DFT results

* CsCl-type MgRh: DFT (PBE) (remark: doubtful) near-Fermi-level density of states (DOS, window half-width ≈ 0.2 eV) 0.636 states/eV per atom
* ScAu₂ (space group I4/mmm, #139), at the lattice parameters of ScCu₂: DFT (PBE) near-Fermi-level density of states (DOS, window half-width ≈ 0.2 eV) 0.287 states/eV per atom, Fermi velocity averaged over the Fermi surface 6.269 10⁵ m/s
* InGa3Te4 (space group P3m1): DFT (LDA) near-Fermi-level density of states (DOS, window half-width ≈ 0.2 eV) 0.026 states/eV per atom
* TaNbN₂ (space group Cm, #8): DFT (PBE) near-Fermi-level density of states (DOS, window half-width ≈ 0.2 eV) 0.253 states/eV per atom
* NiRu (space group P4/mmm, #123): DFT (LDA) near-Fermi-level density of states (DOS, window half-width ≈ 0.2 eV) 1.366 states/eV per atom, Fermi velocity averaged over the Fermi surface 3.745 10⁵ m/s, Voigt–Reuss–Hill shear modulus 139.3 GPa, Young's modulus (Voigt–Reuss–Hill average) 364.1 GPa, elastic stiffness c11 478.5 GPa, elastic stiffness c12 228.2 GPa
* TiMoRu₂N₂ (space group P4mm, #99): SCAN near-Fermi-level density of states (DOS, window half-width ≈ 0.2 eV) 0.731 states/eV per atom
* Sn₇C (space group P3m1, #156): DFT (r2SCAN) (remark: doubtful) near-Fermi-level density of states (DOS, window half-width ≈ 0.2 eV) 0.280 states/eV per atom
* PtPdGeSi (space group P2₁/m, #11), (100) plane strained biaxially by +1%, remaining dimensions unchanged: DFT (PBEsol) near-Fermi-level density of states (DOS, window half-width ≈ 0.2 eV) 0.277 states/eV per atom, E_strained − E_unstrained 3.249 meV per atom, average in-plane stress (tensile positive) 3.404 GPa